[PBEsol] ordered Ba₀.₂₅Ca₀.₇₅O (Pm-3m): arithmetic mean of the Voigt and Reuss shear moduli = 59.00 GPa, aggregate Young's modulus Y (VRH) = 147.7 GPa, Poisson's ratio (Voigt–Reuss–Hill average) = 0.252, longitudinal wave velocity of the polycrystalline aggregate = 6.478 km/s, vt (polycrystal) = 3.732 km/s, θD from elastic constants = 492.1 K
[r2SCAN] AgHS (Ama2), phosphorus incorporated on the sulfur sublattice, substituted fraction x = 1/8: calculated widest band gap in the vicinity of the Fermi level = 1.011 eV, calculated ε(lowest unoccupied) − ε(highest occupied) = 0.000 eV
[SOGGA] NiAu4Sn10 (R-3m), (10-11) surface, 7.9 Å film: WF = 4.3 eV
[r²SCAN+SOC] Ti₂NbAl₃ (Cmmm), indium incorporated on the aluminum sublattice (next to 4 Al, 2 Nb and 6 Ti), substituted fraction x = 1/18 (remark: doubtful: it includes the strain energy of another functional's geometry): ΔE_sub = 0.6 eV
[SCAN+rVV10] SrCaHf2Sb4 (P2/m): DOS within ~0.4 eV of EF = 0.217 states/eV per atom
[LDA] Si2CSn (Fmm2), (100) surface, 5.5 Å film (remark: doubtful: it includes the strain energy of another functional's geometry): surface energy γ = 1.3 J/m2
[rev-vdW-DF2] Hf₅Ta₂C₇ (P-1), neutral boron interstitial, supercell size: 28 atoms: DOS within ~0.4 eV of EF = 0.228 states/eV per atom
[PBEsol] Sc₂As (P4/nmm), (0 0 1) face, 14.8 Å thin film: WF = 2.7 eV
[PBEsol] ordered Hf₁.₅Zr₀.₅Rh (P4/mmm), (1 1 0) face, 6.9 Å thin film: surface energy γ = 1.8 J/m2
[TPSS] Sb4O7 (P-1): electron effective mass = 0.86 m_0
[PBEsol] Ba2LaSbO6 (C2/m), Ge substituting for Sb, 1 in 4: ΔE_sub = 1.8 eV
[DD-RSH-CAM] Zr₂N₂O (Immm), ε_biaxial = +3%, strain plane (100) in the ordered-cell basis: calculated widest band gap in the vicinity of the Fermi level = 3.533 eV, calculated ε(lowest unoccupied) − ε(highest occupied) = 3.533 eV
[MACE-MPA-0 (machine-learned potential)] YbBO3 (R-3c), Si substituting for B, 1 in 8: ΔE_sub = -2.0 eV
[r2SCAN] ZrPdZn₁₁ (P-1), neutral missing zinc atom (next to 10 Zn), supercell size: 26 atoms: average outward breathing displacement of the defect's nearest neighbours = -0.097 angstrom, maximum change in position of a host atom = 0.179 angstrom
[TASK] ScNbSi (P4/nmm), (001) surface, 14.6 Å film: DOS within ~0.2 eV of EF = 0.756 states/eV per atom
[PBEsol] Ca₃CrN₃ (Cmcm), neutral missing chromium atom, supercell size: 28 atoms: DOS within ~0.4 eV of EF = 0.234 states/eV per atom, net spin magnetic moment per cell = 0.000 Bohr magnetons, maximum local spin moment = 0.000 Bohr magnetons
[HSE06] RhIn₂ (P4/mmm), ruthenium incorporated on the rhodium sublattice, substituted fraction x = 1/8 (remark: doubtful: it includes the strain energy of another functional's geometry): ΔE_sub = 0.9 eV
[PBEsol] MnFeGa (I4mm), (1 1 0) face, 7.3 Å thin film (remark: doubtful): DOS within ~0.2 eV of EF = 1.008 states/eV per atom, spin polarisation in the vicinity of the Fermi level = -1.30 %
[optB86b-vdW] HfSnZnN (Cmcm): DOS within ~0.4 eV of EF = 0.283 states/eV per atom
[LDA] Ag2SbAlTe4 (I-4), Pb substituting for Ag (site 2 of 2), 1 in 10 (remark: doubtful: it includes the strain energy of another functional's geometry): ΔE_sub = 0.8 eV
[r²SCAN+D3(BJ)] In₄NP₃ (Pmm2), neutral missing nitrogen atom, 32-atom cell, μi = μi(pure element): E_f = 1.1 eV
[TM] IrIn₃ (Cmcm), neutral missing indium atom (3-fold site), supercell size: 24 atoms: DOS within ~0.4 eV of EF = 0.430 states/eV per atom
[SG4] Zr₃NbCu₂ (P4/mmm): DOS within ~0.4 eV of EF = 1.144 states/eV per atom
[r²SCAN+SOC] YAlSi (I4₁md): DOS within ~0.2 eV of EF = 0.114 states/eV per atom
[PBEsol] La₄InCl₅ (P-1), sulfur incorporated on the chlorine sublattice (site 2 of 3), substituted fraction x = 1/20: ΔE_sub = -0.3 eV
[HSE06] IrCo₅Ni (I4mm), (1 0 0) face, 3.8 Å thin film: maximum local spin moment = 2.233 Bohr magnetons
[PBEsol] Au₃Ag (Pmm2), neutral missing silver atom, in the silver-rich limit, using a cell of 32 atoms: E_f = 0.8 eV
[PBEsol] Mg2Zn3S4Se (Cm), (010) surface, 5.9 Å film: calculated lowest direct bandgap = 2.615 eV
[r²SCAN+D3(BJ)] Cu₂AsO₄ (I4₁/amd), silicon incorporated on the arsenic sublattice, substituted fraction x = 1/4: DOS within ~0.4 eV of EF = 0.276 states/eV per atom, spin polarisation in the vicinity of the Fermi level = -99.75 %, net spin magnetic moment per cell = 5 Bohr magnetons, maximum local spin moment = 0.479 Bohr magnetons
[HSE06] PtAu₈Ag₆ (R-3), neutral platinum antisite on the gold site (next to 5 Ag, 7 Au and 1 Pt), supercell size: 30 atoms: DOS within ~0.4 eV of EF = 0.233 states/eV per atom
[PBEsol] MnGa₄Al (I4/mcm), neutral aluminum antisite on the manganese site, supercell size: 24 atoms: DOS within ~0.4 eV of EF = 0.495 states/eV per atom, spin polarisation in the vicinity of the Fermi level = -9.46 %, net spin magnetic moment per cell = 2.572 Bohr magnetons, maximum local spin moment = 1.556 Bohr magnetons
[rVV10] MgSn₃Zn₄O₈ (Pm), fluorine incorporated on the oxygen sublattice (site 8 of 8), substituted fraction x = 1/16 (remark: doubtful: it relaxed to a cell whose proportions differ from the given one's by over 8%): ΔE_sub = 0.0 eV